Simulation summary

Compound; Symmetry; Case; Theory; Shortest distance from Co to the nearest Co [Å]; Shortest distance from Co to the nearest Al [Å]; Shortest distance from Al to the nearest Al [Å]
CoAl (cobalt aluminide); Pm-3m, No. 221; randomly distributed substitutional Al on Co sites, starting from ferromagnetic order, with defects on 12% of cobalt positions, or 6.1 out of 100 sites in the crystal; GGA-PBEsol; 2.76; 2.33; 2.49